## Sc3As2 in Pnma
r2SCAN results
magnetization M: 0.0 μB per atom

## (110) Ni7Pt surface in No. 225
r2SCAN results
work function Φ: 4.6 eV

## (111) TbCoGe2 surface in No. 63, without spin polarization
r2SCAN results
surface formation energy: 1.3 J/m²

## MgCdSe2 in No. 115
r2SCAN results
computed band gap: 2.0 eV

## LiSc8(NH)(NH2)3F20 in No. 1
r2SCAN results
V/N: 12 Å^3/atom

## Ta3Si in No. 82
r2SCAN results
magnetization M: 0.0 μB per atom

## HgSb2O6 in No. 162
HSE06 results
computed smallest direct gap: 2.97 eV
bandgap calculated with spin–orbit coupling (SOC): 2.09 eV

## Tm2O2Te in No. 139
r2SCAN results
remark: 4f moments left out
magnetization M: 0.0 μB per atom